Computed values

[transition-state theory on rev-vdW-DF2//r2SCAN+rVV10] W(110) with a (2×1) array of threefold-coordinated O adatoms at a coverage of 0.5 ML, tricarbonyl(trimethylenemethane)ruthenium adsorbed on a full inhibitor layer of aniline (bound by aniline → C6H6N* + ½ H2; 3.5 per nm²), 1.70 nm² supercell, gas pressure 10 Pa (remark: not checked against measurements; with estimated vibrations): base-10 logarithm of the equilibrium fractional coverage of the intact adsorbate at 250 °C, without reactions = -10.9
[transition-state theory on optB88-vdW//r2SCAN+rVV10] aminated monoclinic HfO2(001) with 3.8 × 10¹⁴ cm⁻² bridging NH2 and 3.8 × 10¹⁴ cm⁻² bridging OH, reaction O-H* + MoCl5 → O-MoCl4* + HCl, 1.06 nm² supercell, gas pressure 10 Pa (remark: r2SCAN+rVV10 missed its lab check on sticking probabilities; the adsorbed molecule has a nearly broken bond; the slab has a lower form; with estimated vibrations): activation energy for reaction out of the adsorbed state from the Arrhenius equation at 250 °C = 0.53 eV, base-10 logarithm of the unimolecular rate constant from the adsorbed state in s⁻¹ at 250 °C = 8.6
[rev-vdW-DF2//r2SCAN+rVV10] bare Cu(111), reaction Ru(tmm)(CO)3 → Ru(tmm)(CO)2* + CO* (Ru(tmm)(CO)3 = tricarbonyl(trimethylenemethane)ruthenium) at a full inhibitor layer of isopropanol (bound by iPrOH → C3H7O* + ½ H2; 3.4 per nm²), 1.48 nm² cell (remark: not checked against measurements; the inhibitors move aside, over an unknown barrier): reaction energy with the products still adsorbed, referenced to the separated reactants = 0.88 eV
[transition-state theory on r2SCAN+rVV10] (2×1)-reconstructed Si(100) with each dimer capped by one OH and one H (OH groups all on the same side of the row), MoCl5 adsorbed, supercell area of 1.18 nm² (remark: not checked against measurements; a lower, reacted state exists; includes a surface proton's move): activation energy of non-dissociative desorption at 250 °C (Arrhenius) = 1.64 eV, base-10 logarithm of the Arrhenius A factor for non-dissociative desorption in s⁻¹ at 250 °C = 19.2, log10 k_des (k_des in s⁻¹) for desorption of the intact molecule at 150 °C = -0.3, log10 k_des (k_des in s⁻¹) for desorption of the intact molecule at 250 °C = 3.4, log10 k_des (k_des in s⁻¹) for desorption of the intact molecule at 350 °C = 6.0, log10 k_des (k_des in s⁻¹) for desorption of the intact molecule at 450 °C = 7.8
[transition-state theory on r2SCAN+rVV10] a-Si3N4 with an areal density of 4.3 per nm² for NH2 and 4.3 per nm² for NH, reaction [C2H3O2]* + MoCp2H2 → H* + [C2H3O2]MoH(C5H5)2 (MoCp2H2 = bis(cyclopentadienyl)dihydridomolybdenum) at a full inhibitor layer of acetic acid (bound by AcOH + NH2* → C2H3O2* + NH3; 4.3 per nm²), less one molecule per cell,, 1.16 nm² supercell, gas pressure 10 Pa (remark: not checked against measurements; a higher saddle may lie on the way; an unconfirmed saddle; its edge-sharing tetrahedra may be unusually reactive; one patch of a glass that a learned potential made; the slab has a lower form; with estimated vibrations): base-10 logarithm of the per-site net rate in s⁻¹ at 150 °C, assuming no competing reactions = -29.1, base-10 logarithm of the per-site net rate in s⁻¹ at 250 °C, assuming no competing reactions = -23.9, base-10 logarithm of the per-site net rate in s⁻¹ at 350 °C, assuming no competing reactions = -20.3
[transition-state theory on rev-vdW-DF2//r2SCAN+rVV10] methylated amorphous SiO2 with 2.8 Si-CH3/nm² and 1.4 OH/nm² (model of SiOCH), reaction OH* + Si(OH)(OtBu)3 → C12H27O4Si* + H2O (Si(OH)(OtBu)3 = tris(tert-butoxy)(hydroxy)silane) at a full inhibitor layer of (dimethylamino)trimethylsilane (bound by SiMe3(NMe2) + H* → SiC3H9* + C2H7N; 0.7 per nm²), 1.45 nm² supercell, gas pressure 10 Pa (remark: not checked against measurements; one patch of a glass that a learned potential made; the slab may have a lower form; with estimated vibrations): activation energy for reaction out of the adsorbed state from the Arrhenius equation at 250 °C = 1.71 eV, base-10 logarithm of the unimolecular rate constant from the adsorbed state in s⁻¹ at 250 °C = -4.3, common logarithm of the rate coefficient for the reverse process (per second) at 250 °C = 10.9, decadic logarithm of the reaction probability per incident molecule at 250 °C = -16.7
[optB88-vdW//r2SCAN+rVV10] O-covered TiN(111) (1 ML O in the sites the next N layer would occupy), 1/3 of the O carrying H, reaction Ru(cymene)(chd) → Ru(cymene)* + chd (with further changes of bonds; Ru(cymene)(chd) = (1,3-cyclohexadiene)(p-cymene)ruthenium), supercell area of 0.93 nm² (remark: r2SCAN+rVV10 missed its lab check on barriers; crowded by its periodic images; other bonds change too): activation energy from the adsorbed state = 1.82 eV, E_TS relative to the separated reactants = 0.29 eV
[transition-state theory on rev-vdW-DF2//r2SCAN+rVV10] bare Ru(0001) surface, bis(cyclopentadienyl)dimethylhafnium adsorbed on a full inhibitor layer of butanethiol (bound by BuSH → C4H9S* + ½ H2; 5.7 per nm²), less one molecule per cell,, supercell area of 1.57 nm² (remark: not checked against measurements; with estimated vibrations): activation energy of non-dissociative desorption at 250 °C (Arrhenius) = 0.50 eV, log10 k_des (k_des in s⁻¹) for desorption of the intact molecule at 150 °C = 11.9, log10 k_des (k_des in s⁻¹) for desorption of the intact molecule at 250 °C = 13.0